First-principles data

DFT (r2SCAN) run on Rb2NaWCl6 (space group P-6m2, No. 187) finished: atomisation energy per atom = 3.54 eV atom⁻¹
r²SCAN+rVV10 run on cobalt trifluoride (space group I41/amd, No. 141) finished: atomisation energy per atom = 4.04 eV atom⁻¹; vs expt.: CoF3 (R-3c): cohesive energy 3.77 eV per atom (heats of formation)
r²SCAN+rVV10 run on B2SeS2 (space group P21/m) finished: atomisation energy per atom = 4.63 eV atom⁻¹
DFT (r2SCAN) run on CoNi2Al4 (space group P4/mmm, No. 123) finished: atomisation energy per atom = 4.57 eV atom⁻¹, density of states at the Fermi level = 0.321 per eV per atom
DFT (r2SCAN) run on sodium pyrosilicate (space group P1, No. 1) finished: atomisation energy per atom = 4.73 eV atom⁻¹
DFT-PBE run on YMg3 (space group Pm-3m, No. 221) finished: atomisation energy per atom = 2.24 eV atom⁻¹
r²SCAN+rVV10 run on Se3I2Br2 (space group P-1, No. 2) finished: atomisation energy per atom = 2.00 eV atom⁻¹
DFT-PBE run on B2 LuIr finished: atomisation energy per atom = 6.64 eV atom⁻¹
r²SCAN+rVV10 run on Li2Mn3Te4 (space group I-42m, No. 121) finished: atomisation energy per atom = 3.32 eV atom⁻¹
DFT (r2SCAN) run on Ti2Ge3O10 (space group Cm, No. 8) finished: atomisation energy per atom = 5.69 eV atom⁻¹
DFT (r2SCAN) run on AlTiTaO6 (space group P2, No. 3) finished: atomisation energy per atom = 6.93 eV atom⁻¹
DFT (r2SCAN) run on La2Hf2Ta2N5 (space group R-3m, No. 166) finished: atomisation energy per atom = 7.00 eV atom⁻¹, density of states at the Fermi level = 0.292 per eV per atom
DFT (r2SCAN) run on TcO(SO4)·H2O (space group P-1, No. 2) finished: atomisation energy per atom = 4.42 eV atom⁻¹
DFT (r2SCAN) run on Be6Ti5N9 (space group R-3m, No. 166) finished: atomisation energy per atom = 5.99 eV atom⁻¹, density of states at the Fermi level = 0.238 per eV per atom
DFT (r2SCAN) run on Ca2LaCu6 (space group P6/mmm, No. 191) finished: atomisation energy per atom = 3.61 eV atom⁻¹, density of states at the Fermi level = 0.592 per eV per atom
DFT (r2SCAN) run on TiNbIn2 (space group P4/mmm, No. 123) finished: atomisation energy per atom = 4.13 eV atom⁻¹
DFT (r2SCAN) run on Hf2NiAl3 (space group R-3m) finished: atomisation energy per atom = 5.27 eV atom⁻¹